Simulation summary

According to HSE06, the (110) surface plane of nickel molybdate [Cmcm] (4.7 Å film) has a theoretical band gap Eg of 3.3 eV. Experiment gives bulk NiMoO4 (C2/m) a band gap of 2.2 eV.
According to PBEsol, zinc substituting for gallium (Zn_Ga) (site 2 of 3) in In₃Ga₃PAs₅ [Cm] (1 in 9) has a theoretical energy gap between occupied and unoccupied states of 0.000 eV.
According to r2SCAN, the rubidium potassium manganese fluoride RbKMn₂F₆ [I4̄2m] (remark: not the ground state) has a magnetic moment of 1.0 μB per atom.
At the MACE-MPA-0 (machine-learned potential) level, intermetallic Sc₆Pt₄AlGa [C2/m] shows a ΔEf of -1.0 eV/atom.
According to rVV10, nitrogen substituting for sulfur (N_S) (next to 1 Mo and 2 Nb) in niobium molybdenum rhenium sulfide NbMo₂ReS₈ [Pmm2] (1 in 16) has a DOS within ~0.4 eV of EF of 0.444 states/eV per atom.
According to HSE06, a neutral Au-on-Zr antisite (14-fold site) in Zr3AuC [Cmcm] (30-atom cell, from the pure elements) (remark: doubtful: it includes the strain energy of another functional's geometry) has a formation enthalpy of 2.5 eV.
At the r2SCAN level, the (001) surface of YAl [Cmcm] (8.8 Å film) shows a DOS within ~0.2 eV of EF of 0.682 states/eV per atom.
At the r2SCAN level, the (100) surface plane of magnesium nickel silicide MgNi₂Si₂ [I4/mmm] (9.5 Å film) shows a DOS within ~0.2 eV of EF of 0.416 states/eV per atom.